DFT results

Compound	Symmetry	System	Functional	Remark	Result
HgZn2Se3	Cc	bands: hse06, direction: fastest, kelvin: 300, field: 100, length: 50, deformation: 2	ensemble Monte Carlo (on r2SCAN's valleys corrected by HSE06, with an input set by hand)	with an input chosen by hand	maximum drift velocity of electrons 1.69 10⁷ cm/s; field at which electrons reach 90% of their maximum velocity 15 kV/cm; field at the electrons' peak velocity 20 kV/cm; fall of the electrons' velocity between the field of its maximum and twice that field 32 %; drift velocity of electrons at 100 kV/cm 0.63 10⁷ cm/s; mean energy of electrons at 100 kV/cm 1.036 eV
MgAl3GeN5	P21	-	GGA-PBEsol	-	formation energy -1.14 eV per atom
Na2SnGeI3Br3	R3	-	r2SCAN+rVV10	-	largest coupling of a longitudinal thickness vibration 26.3 %; largest longitudinal piezoelectric strain coefficient 83.9 pC/N; largest longitudinal piezoelectric stress coefficient 1.21 C/m²; largest transverse coefficient e31,f of a clamped film 0.53 C/m²; largest longitudinal piezoelectric voltage coefficient 296.0 mV m/N; largest harvesting figure e31,f²/ε 1.1 GPa
SrNiAl4Si2	R-3m	-	r2SCAN meta-GGA	-	shear modulus 41 GPa; Young's modulus 105 GPa